Simulation summary

Formula; Symmetry; Functional; Shear modulus μ [GPa]; Modulus of elasticity [GPa]
K2Ra2BaO4; Cm; DFT-r2SCAN; 17; 44
Li4Ca3Ge2N6; C2/m; DFT-r2SCAN; 81; 192
FeGa7(BAs4O16)(AsO4)5; C2; r2SCAN+U; 24; 60
RbSrAuTe; P4/mmm; DFT-r2SCAN; 12; 31